Computed values

1. YAu₄Sn [P4/mmm]: r²SCAN volume 21 Å³/atom
2. Ti₂WNi [P4/mmm], (110) facet, 10.9 Å slab: r2SCAN+rVV10 surface energy 2.7 J/m2
3. Ca2ScAl2Se6 [C2]: r²SCAN formation energy -1.5 eV/atom
4. LaNi₂Zn₅ [Immm]: r²SCAN lattice constant a 3.895 Å, lattice constant b 7.160 Å, lattice constant c 9.326 Å, density 7.447 g/cm³, mean distance to the nearest neighbour 2.477 Å, shortest distance between two atoms 2.374 Å